First-principles data

MACE-MPA-0 (machine-learned potential) gives tetragonal AgInGeSe4 (I-4) (+1% uniaxial strain along [001]) a volume of 27.7 Å³/atom.
LDA predicts that hexagonal MgAu6In (P-6m2) has a volume of 17.0 Å³/atom.